DFT results

crystal & symmetry & theory & distance to the next valence band of its spin [eV] \\
\hline
strontium manganese titanium oxide Sr$_3$MnTiO$_7$ & #107 & r2SCAN+U & 0.00 \\
VAs$_3$O$_9$ & #9 & r2SCAN+U & 0.07 \\
silver ruthenium fluoride AgRuF$_6$ & #163 & DFT (r2SCAN) & 0.00 \\
BaCuCm$_2$O$_5$ & #127 & DFT (r2SCAN) & 0.00 \\
LiCuCdF6 & P-31c & DFT (r2SCAN) & 0.00 \\
MnWP$_2$O$_8$ & #11 & r2SCAN+U & 0.05 \\
strontium manganese tin oxide Sr$_4$MnSn$_3$O$_{12}$ & #229 & r2SCAN+U & 0.00 \\
Sr2CeTaO6 & P21/c & r2SCAN+U & 0.00 \\